Computed values

Experimentally, undoped CuGaS2 (I-42d) has a band gap of 2.33 eV. According to DD-PBE0, a titanium dopant on a gallium site in chalcopyrite copper gallium sulfide (25% Ti) has a theoretical widest gap near the Fermi level of 1.144 eV, a theoretical gap between filled and empty levels of 1.144 eV, a net spin moment of the cell of 1 μB and a largest spin moment on one atom of 0.801 μB.

According to r2SCAN, Br substituting for Te in Pb3S2Te (P-1) (1 in 4) has a theoretical widest gap near the Fermi level of 0.670 eV and a theoretical gap between filled and empty levels of 0.000 eV.

At the GLLB-SC level, wurtz-stannite Li2CdGeO4 shows a theoretical widest gap near the Fermi level of 4.840 eV and a theoretical gap between filled and empty levels of 4.840 eV.

When undoped CuAlS2 (chalcopyrite, I-42d) is measured, the band gap is 3.5 eV (298 K). At the LDA level, a bismuth dopant on an aluminum site in chalcopyrite copper aluminum disulfide (I-42d) (1 in 10) shows a theoretical widest gap near the Fermi level of 1.555 eV and a theoretical gap between filled and empty levels of 1.555 eV.

According to HSE06, BaGaAlS4 (P4/nbm) has a theoretical widest gap near the Fermi level of 3.821 eV and a theoretical gap between filled and empty levels of 3.821 eV.

At the r²SCAN0 level, rhombohedral Mg1 Se5 Te2 Zn6 (R3m) shows a theoretical widest gap near the Fermi level of 2.182 eV and a theoretical gap between filled and empty levels of 2.182 eV.

At the PBEsol+D3(BJ) level, a gallium dopant on an aluminum site in rhombohedral Al1 Cd1 Sb1 Se1 (R3m) (12.5% Ga) shows a theoretical widest gap near the Fermi level of 0.465 eV and a theoretical gap between filled and empty levels of 0.465 eV.

At the HISS level, rhombohedral Cd2 Mg2 Se1 Te3 (R3m) shows a theoretical widest gap near the Fermi level of 1.882 eV and a theoretical gap between filled and empty levels of 1.882 eV.

According to HSE06, neutral antisite gallium on the scandium sublattice in monoclinic Ga2 In1 N4 Sc1 (C2/m) (32-atom cell) has a theoretical widest gap near the Fermi level of 2.595 eV and a theoretical gap between filled and empty levels of 2.595 eV.

At the HSE06 level, a neutral Se vacancy (next to 3 Cd and 1 Mg) in Mg3Cd4S4Se3 (P1) (28-atom cell) shows a theoretical widest gap near the Fermi level of 2.072 eV and a theoretical gap between filled and empty levels of 2.072 eV.

According to HISS, a neutral Al-on-As antisite in Ga4AlP4As (I-4m2) (50-atom cell) has a theoretical widest gap near the Fermi level of 0.915 eV, a theoretical gap between filled and empty levels of 0.759 eV, a net spin moment of the cell of 2 μB and a largest spin moment on one atom of 0.297 μB.

At the HSE06 level, a selenium dopant on a sulfur site (5-fold site) in orthorhombic sodium trithiophosphate (Cmc21) (16.7% Se) shows a theoretical widest gap near the Fermi level of 3.727 eV and a theoretical gap between filled and empty levels of 3.727 eV.

At the HSE06 level, a neutral hydrogen vacancy defect in orthorhombic As1 Ca2 H1 (Cmcm) (32-atom cell) shows a theoretical widest gap near the Fermi level of 0.806 eV, a theoretical gap between filled and empty levels of 0.806 eV, a net spin moment of the cell of 1 μB and a largest spin moment on one atom of 0.047 μB.

According to HISS, In3Ga2Al2Sb7 (Cm) has a theoretical widest gap near the Fermi level of 0.821 eV and a theoretical gap between filled and empty levels of 0.821 eV.

At the HSE06 level, a chlorine dopant on a sulfur site (next to 1 Ag, 2 Sc and 1 Zr) in orthorhombic Ag1 S4 Sc1 Zr1 (Imma) (1 in 16) shows a theoretical widest gap near the Fermi level of 1.441 eV and a theoretical gap between filled and empty levels of 0.000 eV.

At the optB86b-vdW level, neutral antisite aluminum on the arsenic sublattice (site 1 of 3) in rhombohedral Al7 As3 P2 Sb2 (R3m) (56-atom cell) (remark: doubtful) shows a theoretical widest gap near the Fermi level of 0.262 eV.